YbCuAl2 (C2/m), Hf substituting for Yb (20-fold site), 1 in 9 / r2SCAN+SOC (remark: doubtful: the average over energy may be far from the value at the Fermi level itself, and can even change the other way) / DOS near E_F (about ±0.4 eV) 2.153 states/eV per atom
tetragonal HfNi2Si2 (I4/mmm, No. 139), antimony replacing hafnium, 1 in 5 / PBEsol / DOS near E_F (about ±0.4 eV) 0.518 states/eV per atom
Ca4La2As3O2 (I4/mmm), neutral H interstitial, 44-atom cell / HSE06 (remark: doubtful) / DOS near E_F (about ±0.4 eV) 0.152 states/eV per atom
tetragonal Pd6AgBi (P4/mmm, No. 123), neutral bismuth vacancy, 32-atom cell / MVS / DOS near E_F (about ±0.4 eV) 0.863 states/eV per atom
tetragonal Ca2Ir4ZnP3 (P-4m2, No. 115), neutral iridium vacancy (site 3 of 3), 30-atom cell / PBEsol / DOS near E_F (about ±0.4 eV) 0.364 states/eV per atom
tetragonal La2Ir3PdAl4 (P-4m2, No. 115), neutral palladium-on-lanthanum antisite, 40-atom cell / OFR2 / DOS near E_F (about ±0.4 eV) 0.557 states/eV per atom
trigonal Rh2Te (P31m, No. 157) / PBEsol / DOS near E_F (about ±0.4 eV) 0.677 states/eV per atom
monoclinic WNbCr2C3 (Cm, No. 8) / PBEsol / DOS near E_F (about ±0.4 eV) 0.738 states/eV per atom / spin polarization near E_F 19.26 % / largest local magnetic moment (spin contribution) 0.710 μB
rhombohedral PtCu3Al3 (R3m, No. 160) / r²SCAN / DOS near E_F (about ±0.4 eV) 0.321 states/eV per atom
orthorhombic In3GaN2As2 (Amm2, No. 38) / LDA / DOS near E_F (about ±0.4 eV) 0.165 states/eV per atom
triclinic Mo2V2S5Se3 (P1, No. 1), antimony replacing molybdenum (next to 3 S and 3 Se), 1 in 4 / LDA / DOS near E_F (about ±0.4 eV) 0.562 states/eV per atom
tetragonal MgLaRu2Ge2 (P4mm, No. 99), neutral germanium-on-magnesium antisite, 24-atom cell / r2SCAN+SOC / DOS near E_F (about ±0.4 eV) 0.417 states/eV per atom
tetragonal V2Pt3 (I4/mmm, No. 139) / PBEsol / DOS near E_F (about ±0.4 eV) 0.803 states/eV per atom
tetragonal Y6Ag4AlGa (I4/mmm, No. 139) / optB88-vdW / DOS near E_F (about ±0.4 eV) 0.786 states/eV per atom
Zr2RuPd (P4/mmm), Co substituting for Ru, 1 in 8 / r²SCAN / DOS near E_F (about ±0.4 eV) 0.797 states/eV per atom / spin polarization near E_F 1.22 % / total magnetization of the cell 1.455 μB / largest local magnetic moment (spin contribution) 1.692 μB
Ni3GaTe2, tin replacing gallium in a sheet, 11.1% Sn / r²SCAN / DOS near E_F (about ±0.4 eV) 0.585 states/eV per atom